First-principles data

| Compound | Case | Method | Remark | log10 of the Cu(111)/SiO₂ uptake rate ratio at 150 °C | log10 of the Cu(111)/SiO₂ uptake rate ratio at 250 °C |
|---|---|---|---|---|---|
| clean Cu(111) vs. amorphous SiO₂ with 4.1 OH/nm² | initial uptake of HfCl4 after the inhibitor 1,2,4-triazole (100 Pa; a full layer wherever it stays), p_precursor = 10 Pa | transition-state theory on r2SCAN+rVV10 (no better than guessing on published processes) | this method missed its lab check on sticking probabilities; first steps on ideal surfaces, not a film's selectivity; one patch of a glass that a learned potential made; the slab has a lower form; this approach missed its lab check on selectivity; uptake on Cu(111) is rough | 0.0 | 0.0 |